Calculated properties

α-quartz SiO2 (P3221), F-S pair (F_O–S_O), total spin moment of 1 μB in the 0 charge state and 0 μB in the -1 charge state, with a metastable structure in the 0 charge state by r2SCAN (remark: it has rearranged away from the named sites; one charge is never the lowest (negative U); one vibration describes it poorly; such values missed their lab check) -> dimensionless Huang–Rhys coupling constant S for the defect relaxing in charge state 0 from its charge -1 geometry 75, effective vibrational energy ħΩ of the charge 0 state along the 0/-1 configuration coordinate 20 meV, dimensionless Huang–Rhys coupling constant S for the defect relaxing in charge state -1 from its charge 0 geometry 96, effective vibrational energy ħΩ of the charge -1 state along the 0/-1 configuration coordinate 31 meV, emission linewidth at 0 K for hole capture by the -1 charge state 0.51 eV